Calculated properties

Within DFT (PBEsol), ordered Sn<sub>0.25</sub>Si<sub>0.75</sub>O<sub>2</sub> (space group P-4m2, tetragonal) is found to have an atomic volume of 20 A^3/atom.
Al<sub>3</sub>NbNi<sub>2</sub> (space group P4/mmm, tetragonal) was studied in WC, where its atomic volume equals 13 A^3/atom.
Within hybrid DFT (HSE06), a neutral Al vacancy defect (VAl) (site 4 of 5) in Al<sub>5</sub>CuTi<sub>4</sub> (space group P3m1, trigonal) (40-atom simulation cell, with respect to the elemental phases) (remark: doubtful: it includes the strain energy of another functional's geometry) is found to have a defect formation enthalpy ΔH<sub>f</sub> of 2.3 eV.
CoNi<sub>3</sub>Pd (11-20) (space group R3m, rhombohedral) (thickness t = 6.3 Å) was studied in DFT (PBEsol), where its theoretical VBM–CBM gap equals 0.0 eV.
BiCs<sub>2</sub>F<sub>6</sub> (110) (space group Fm-3m, cubic) (thickness t = 9.9 Å) was studied in r²SCAN+SOC, where its theoretical VBM–CBM gap equals 0.0 eV.
AgLa<sub>4</sub>Zn<sub>3</sub> (space group P4/mmm, tetragonal) was studied in DFT (PBEsol), where its electronic DOS in a window of about ±0.4 eV centered on the Fermi energy equals 0.969 states/eV per atom.
A sheet of ZrP2O6F2 (space group P-3m1) (1 layer) was studied in HSEsol, where its ionisation energy equals 9.3 eV.
A neutral Al-on-Ir antisite in IrAl2O6 (space group P42/mnm) (36-atom cell, from the pure elements) was studied in DFT (PBEsol), where its defect formation enthalpy ΔH<sub>f</sub> equals -2.9 eV.
Within MACE-MPA-0 (machine-learned potential), AuPt<sub>3</sub> (space group Pm-3m, cubic) is found to have a Θ<sub>D</sub> (elastic) of 205.1 K.
Sc<sub>6</sub>Se<sub>5</sub>Zn (010) (space group C2/m, monoclinic) (thickness t = 5.7 Å) was studied in DFT (r2SCAN), where its surface energy γ equals 1.0 J/m^2.
A neutral interstitial H atom (H<sub>i</sub>) in Ca<sub>3</sub>InN<sub>3</sub> (space group P6<sub>3</sub>/m, hexagonal) (28-atom simulation cell, with respect to the elemental phases) was studied in MACE-MPA-0 (machine-learned potential), where its defect formation enthalpy ΔH<sub>f</sub> equals -0.7 eV.
A 2D sheet of BiGeTe<sub>3</sub> (space group P-31m, trigonal) (1 layer thick) was studied in PET-MAD-S 1.6+D3(BJ) (machine-learned potential), where its energy of cleavage equals 0.3 J/m^2.